r²SCAN-D4//ωB97X-D3(BJ) gives the gas-phase dissociation CoCp(CO)(SMe2) → Co(CO)(SMe2) + Cp (remark: not checked against measurements; the double hybrid and the other functionals disagree; a ground state's spin is unsure) a bond cleavage energy at 0 K of 3.38 eV. optB88-vdW//rev-vdW-DF2 predicts that the elementary step Ru(CH2CHCHCH2)(CO)3* → Ru(CH2CHCHCH2)(CO)2* + CO* on Ru(0001) at an O precoverage of 10.1 nm⁻² (1.59 nm² cell) (remark: the same calculation in rev-vdW-DF2 missed its lab check on clean surfaces' barriers; the barrier may be too high, as the path starts above the reactants' lowest state; the saddle has no imaginary mode on a rigid slab; it binds differently on the clean surface) has a change in transition-state energy from the clean surface, with both energies relative to the gas of 2.16 eV. HSE06 ΔSCF on r²SCAN+rVV10 geometries gives a surface Si atom (bonded to 4 N, and to O of the adsorbate; 1.6 Å below the adsorbate-free surface's top heavy atom) beside intact adsorbed EtOH on F- and NH-terminated amorphous Si3N4 (4.3 and 4.3 per nm², respectively) (coverage 0.86 per nm²) (remark: its lab check passed, but had no case like this; one small patch, and a learned potential made the glass; the surface is metastable, as it has a lower form) a Si 2p3/2 binding energy (referenced to the vacuum level of the adsorbate-free surface, calibrated to one measured line) of 107.21 eV and a Si 2p3/2 relative binding energy (substrate line set to zero) of 0.12 eV. r²SCAN+rVV10 gives the band of the O-H stretch of OH bonded to two Hf (one mode per cell) at the reacting site before the step O-H* + (O)2HfCl2* → (O)3HfCl* + HCl (earlier: HfCl4 binds at O-H and loses Cl as HCl, then the grafted group loses Cl as HCl to another O-H; one surface proton had also moved) on hydroxylated (001)-oriented monoclinic HfO2 surface with 7.6 × 10¹⁴ bridging OH/cm² (1.1 nm² cell) a d_avg of the bonds involved in the stretching mode of 0.961 angstrom and a bond-parallel Cartesian force constant k_∥ between the two bonded atoms of 49.5 eV/Å². HSE06-D3(BJ)//r²SCAN+rVV10 with a CCSD(T) cluster correction predicts that the etch step (*O)2SiF2 + HCl(g) → (*O)SiClF2 + *OH (HCl breaking the Si-O back bond; once the site has reacted with 1 HF) on α-cristobalite SiO2(101) with 4.9 NH2 per nm² (1.63 nm² cell) (remark: r2SCAN+rVV10 missed its lab check on barriers; the surface is metastable, as it has a lower form) has a TS energy relative to isolated reactants of 1.20 eV and an E_a,rev (from an intermediate) of 0.73 eV. optB88-vdW//rev-vdW-DF2 gives 3 ZrI4 + 2 SiCl4 + 6 H2 → ZrSi2 + 2 ZrCl4 + 12 HI (ZrSi2 solid, all other species gaseous) (remark: this method missed its lab check, putting depositions too far uphill) a reaction energy (electronic) of 8.83 eV, a reaction free energy at 200 °C with each gas at 1 bar of 6.17 eV, a reaction free energy at 300 °C with each gas at 1 bar of 5.69 eV and a reaction free energy at 400 °C with each gas at 1 bar of 5.21 eV. r²SCAN gives an O atom (bonded to 3 In and 1 Zn; 3.19 Å from the defect) at an O vacancy (charge 0; the missing O was bonded to 2 In and 2 Zn; nearest metals In at 1.8 Å, In at 1.9 Å, Zn at 2.0 Å, Zn at 2.6 Å and Ga at 3.7 Å) in amorphous In-Ga-Zn oxide (In:Ga:Zn = 5:1:6) (remark: not checked against measurements; a learned potential made the glass; with the core hole its sign may differ) an initial-state ΔBE(O 1s) vs. the O mean in the defect-free film of 0.21 eV and an initial-state O 1s core-level binding energy shift relative to the same atom in the defect-free structure of -0.16 eV. r²SCAN-D4//ωB97X-D3(BJ) predicts that the reactant complex of the gas-phase insertion SiH(N(CH3)2)3 + SiCl2 → CH3N(CH3)Si(N(CH3)2)(SiHCl2)N(CH3)CH3 (singlet) (remark: not checked against measurements) has an enthalpy relative to the separated reactants at 298 K of -83.3 kJ mol⁻¹.